DFT results

VSn2S2Se4 [C2/m] was studied in rev-vdW-DF2, where its V/N equals 23.3 A^3/atom. Cu3K2CsC6 [C2/m] was studied in DFT-PBEsol, where its V/N equals 24.1 A^3/atom.